r2SCAN + SOC run on YMn3Si2 in P6/mmm, no. 191 finished: Y orbital moment for magnetization along the c axis = -0.001 Bohr magnetons, Mn orbital moment for magnetization along the c axis = 0.012 Bohr magnetons, m_orb(Y) for M ∥ [210] = -0.003 Bohr magnetons, m_orb(Mn) for M ∥ [210] = 0.013 Bohr magnetons
r2SCAN + SOC run on Bi2SeS2 in R-3m, holes (remark: The undoped crystal's own electrons and holes change the coefficient by 10 μV/K or more up to 10¹⁹ per cm³ at 600 K and up to 10²⁰ at 900 K, and the second set's often at heavier doping and lower temperature too. Those values, of which some even have their sign reversed, hang on the gap, and on giving electrons and holes the same relaxation time. r2SCAN usually makes a gap too narrow. HSE06 gives these bands a gap of 0.62 eV) finished: maximum power factor per unit relaxation time (PF/τ) at 600 K = 65 ×10¹⁰ W/(m K² s), maximum power factor per unit relaxation time (PF/τ) at 900 K = 100 ×10¹⁰ W/(m K² s)
HSE06 + SOC run on Ba3(BO3)P in P63/mmc, no. 194, hole transport finished: maximum power factor per unit relaxation time (PF/τ) at 900 K = 51 ×10¹⁰ W/(m K² s)
r2SCAN run on Fe3Ir2 in C2/m, no. 12, 193Ir Mössbauer resonance finished: ΔEQ(Ir) = -0.94 mm/s, iridium electric field gradient (Vzz) = -6.03 ×10²¹ V/m², quadrupole asymmetry parameter for iridium = 0.27